Calculated properties

ordered GaTe0.5Se0.5 (space group P3m1), P3m1 ordering, 0% unlike pairs
functional: rev-vdW-DF2
relative energy vs. the P-6m2 ordering with 33% heteroatomic pairs: 1.019 meV/atom

ordered InTe0.5Se0.5 (space group P-6m2), P-6m2 ordering, 0% unlike pairs
functional: DFT (LDA)
remark: doubtful: it includes the strain energy of another functional's geometry
relative energy vs. the P-6m2 ordering with 33% heteroatomic pairs: -0.083 meV/atom